Te3As4 (R-3m), +2.4% biaxial strain in the (0001) plane; optB88-vdW (remark: doubtful: the average over energy may be far from the value at the Fermi level itself, and can even change the other way); density of states within about 0.2 eV of the Fermi level 0.090 states/eV per atom
Pd7Sn (Fm-3m); DFT-r2SCAN; density of states within about 0.2 eV of the Fermi level 1.124 states/eV per atom